B2Al2AsPSb2 in R3m | PW91 (remark: doubtful: it includes the strain energy of another functional's geometry) | energy of mixing from BAlAsSb and BAlPSb in the R3m structure 2.677 meV/atom